HfSi5N8 (space group I-4, no. 82) was studied in PET-OMat-S (machine-learned potential) (remark: without LO-TO splitting), where its maximum zone-center phonon frequency (no LO-TO splitting) equals 934 1/cm.